Q: What does HSE06 hybrid DFT give for Ge on Al's site next to Hf on Al's site in wurtzite AlN (P63mc) (charge -1, spin 1/2, about Cs symmetry, nucleus: Al with 4 N at 1.88 to 1.90 Å, 5.3 Å from the atom with the most spin, mean of 2 alike) (remark: the isotropic part lacks core polarization)?
A: The aluminum-27 A-tensor principal value closest to zero is 9.24 MHz, the intermediate-magnitude principal component of A(²⁷Al) is 9.27 MHz and the largest-magnitude principal component of A(²⁷Al) is 11.4 MHz.